zinc-blende CdTe (F-43m), Pb on Cd's site | r2SCAN+rVV10 | number of unpaired spins in charge state +2: 0.0 | number of unpaired spins in charge state +1: 1 | number of unpaired spins in charge state 0: 0.0 | Pb local moment for q = +1 (PAW sphere): 0.07 Bohr magnetons
amorphous HfO$_{2}$ with a surface OH density of 6.7 nm⁻², Cl atom (bonded to Al, and to Hf of the surface) of intact adsorbed AlMeCl2, surface concentration Γ = 0.84 nm⁻² | r2SCAN on r2SCAN+rVV10 geometries (remark: one small patch, and a learned potential made the glass; partly dissociated, with a bond stretched by over 18%) | atoms-in-molecules (AIM) charge on Cl in the ground state: -0.77 e | atoms-in-molecules (AIM) charge on Cl with the core vacancy present and its charge counted: 0.00 e | gain in QTAIM electron population of the adsorbate due to the core hole (exaggerates the charge transfer): 0.17
alpha-quartz SiO2 (P3221), Zr on Si's site next to interstitial K, charge 0, spin 1/2, about C1 symmetry, nucleus: O with 1 Si at 1.58 Å and 1 Zr at 1.98 Å, 1.98 Å from the atom with the most spin | r2SCAN on HSE06 geometries (remark: this charge is never the stable one) | eQV_zz/h at the ¹⁷O nucleus: -2.73 MHz | Voronoi spin population of the atom: 0.046 electrons
amorphous oxide of Ga and Zn in the atomic ratio 1:2, Ga atom (bonded to 5 O; 3.60 Å from the defect) at interstitial H (charge -1; as H on metal; nearest metals Zn at 1.6 Å, Zn at 1.7 Å, Zn at 2.3 Å, Zn at 2.5 Å and Ga at 2.9 Å) | r²SCAN (remark: not checked against measurements; a learned potential made the glass; usually not the lowest form at this charge; without the cell's charged background, about 0.2 eV higher per unit of positive charge; with the core hole its sign may differ) | initial-state chemical shift of the Ga 1s binding energy from its mean in the defect-free film: -0.12 eV | initial-state ΔBE(Ga 1s) vs. the same atom without the defect: -0.02 eV
bare β-Ga2O3(010), ordered monolayer of the carboxylic acid C11H5F17O2 (R-COOH → RCOO* + H*, R = 1H,1H,2H,2H-perfluorodecyl, H* on a surface anion), 1.46 molecules per nm², 1 per cell | r2SCAN+rVV10 on rev-vdW-DF2 geometries (remark: this kind of calculation missed its lab check; such changes were mostly too negative) | work function change upon coating (vacuum level shift, no band bending): -0.67 eV
missing As atom near the Al$_{2}$O$_{3}$/GaAs(001) interface, As-terminated on the GaAs side, 3.6 Å into the GaAs from interface 1, the upper As-terminated (001) face of GaAs against Al2O3, at a site bonded to 4 Ga | HISS (remark: one site in one model; a metastable level in HSE06; the defect moves or rebonds away from this site; not converged with the cell's size; the same calculation in HSE06 missed its lab check) | 0/-1 CTL relative to the GaAs VBM: 0.69 eV | -1/-2 CTL relative to the GaAs VBM: 1.34 eV | -2/-3 CTL relative to the GaAs VBM: 1.38 eV
bixbyite yttria, $\mathrm{Sb_{Y}}$ defect, charge +1, spin 1/2, on the Y site with 6 O at a mean 2.28 Å, about C3 symmetry, nucleus: Y with 6 O at 2.24 to 2.36 Å, 3.52 Å from the atom with the most spin, mean of 3 alike | PBEsol on HSE06 geometries (remark: this charge is never the stable one; the isotropic part lacks core polarization) | isotropic part of the ⁸⁹Y hyperfine tensor: -1.99 MHz | axial component b of the ⁸⁹Y hyperfine tensor (where A∥ = a + 2b): 0.08 MHz
clean (10-10) surface of AlN, F atom (bonded to C, and to Al of the surface) of intact adsorbed hexafluorobutadiene, surface concentration Γ = 1.08 nm⁻² | HSE06 ΔSCF on r2SCAN+rVV10 geometries (remark: not checked against measurements; at best metastable, as a reacted form is lower) | shift in fluorine 1s binding energy from that of fluorine bonded to carbon at a distance of 1.35 Å in C$_{4}$F$_{6}$ vapour: -0.84 eV
antipolar Pbca phase of Hf$_{0.5}$Zr$_{0.5}$O$_{2}$ with Ca substituted on 6.25% of the cation sites and 3.12% of the O sites vacant for charge compensation, epitaxially strained to the (111) plane of the polar phase at +2% biaxial strain, in its own lowest-energy orientation, single Hf$_{15}$Zr$_{15}$Ca$_{2}$O$_{62}$ SQS | LDA (remark: not checked against measurements) | calculated E$_{gap}$ (counting any defect levels): 3.6 eV
SiO$_{2}$ film on Si$_{3}$N$_{4}$, Si atom (bonded to 1 O at 1.61 Å, 2 N at 1.67 to 1.81 Å and 1 Br at 2.19 Å; bonded to the added Br; 0.7 Å into the amorphous Si3N4 from the interface) at a Si dangling bond (backed by two N and one O) with added Br (charge 0; 0.2 Å into the amorphous SiO2 from the interface) in a stack | HSE (remark: one small model of the interface) | IAO partial charge on Si in the ground state: 1.43 e
lone antimony adatom on monolayer MoSe$_{2}$ | rev-vdW-DF2 (remark: the same calculation in r2SCAN+rVV10 missed its lab check on barriers; a closer site of lower spin may have been missed) | ΔE$_{hop}$, easy direction: 0.035 eV
AlH(CH$_{3}$)$_{2}$* → Al(CH$_{3}$)$_{2}$* + H* on a NiAl(110) slab (Al/Ni-terminated) with a preadsorbed EtCp coverage of 3.0 nm⁻², surface cell area 1.64 nm² | rev-vdW-DF2 (remark: the layer rearranges into a higher form than its reference, and a lower one may exist) | Al-H separation at the saddle point for the dissociating bond: 2.81 Å | magnitude of the TS imaginary frequency with the slab atoms held fixed: 267 cm-1 | net charge on the adsorbate at the saddle point (Bader partitioning): 0.05 e | zero-point vibrational energy correction to the forward reaction barrier: -0.06 eV
SiH3(NMe2) adsorbed on amorphous Ta2O5 with 4.7 OH per nm², associative (non-dissociative) adsorption at 0.79 nm⁻² | r2SCAN+rVV10 (remark: one small patch, and a learned potential made the glass; the surface is metastable, as it has a lower form) | shortest N(adsorbate)-Ta(surface) bond length: 2.45 Å | largest Δr(Si–N) upon adsorption: 0.080 Å | largest Δr(C–N) upon adsorption: 0.034 Å | largest Δr(Si–H) upon adsorption: -0.013 Å
OH⁻-induced splitting of SiF$_{3}$-NHSi(CH$_{3}$)$_{3}$ (SiCN model cluster) at its Si–N bond under aqueous conditions, associative attack at 1 molar etchant, with 3 more water molecules included explicitly | LC-ωPBE-D3(BJ)/SMD//B3LYP-D4 (remark: this method missed its lab check) | G$_{rel}$ of the 4th TS (Si–N bond-breaking step, 25 °C, separated reactants as reference): -16.6 kJ/mol | ΔG of the product complex vs. separated reactants (25 °C): -81.2 kJ/mol
cubic scandia (Ia-3, cubic), ($\mathrm{Va_{O}}$ + $\mathrm{Al_{Sc}}$) complex, charge-state-specific ground-state geometry | HSE (remark: not checked against measurements) | ΔV$_{rel}$ (q = +2, E$_{F}$ = E$_{V}$): -5.0 Å3 | relaxation volume of the defect with charge +2, electron chemical potential at the CBM: -2.4 Å3 | biaxial strain coefficient of the defect formation energy ((001) plane, tensile positive), lowest value over all orientations, charge state +2, Fermi energy at the valence-band edge: 52 meV/% | upper bound over defect orientations of the formation energy change per unit tensile biaxial strain in the (001) plane, charge +2, Fermi level at VBM: 74 meV/% | strain derivative of the defect formation energy for uniaxial stress along [110] (tensile strain positive), charge state +2, E$_{F}$ at the VBM, minimum over defect orientations: -25 meV/% | strain coefficient of the formation energy (tension positive) for uniaxial loading along [110] with free lateral relaxation, most positive over orientations, charge +2, Fermi level at E$_{V}$: 76 meV/%
amorphous oxide of In and Zn in the atomic ratio 1:3, Zn atom (bonded to 4 O; 3.53 Å from the defect) at interstitial H (charge +1; as a hydroxyl; nearest metals Zn at 2.3 Å, Zn at 2.4 Å, In at 2.7 Å, Zn at 2.9 Å and Zn at 3.2 Å) | r²SCAN (remark: such values missed their lab check; a learned potential made the glass; includes a lasting rearrangement of the glass) | ⁶⁷Zn C_Q: 18.6 MHz | electric-field-gradient (EFG) asymmetry η: 0.19